## monoclinic FeRe$_{2}$MnB$_{4}$ in Pm, monoclinic
AM05 results
remark: doubtful: it includes the strain energy of another functional's geometry
energy of mixing from Mn3FeB4 and Re3FeB4 in the Pm structure: -7.057 meV/atom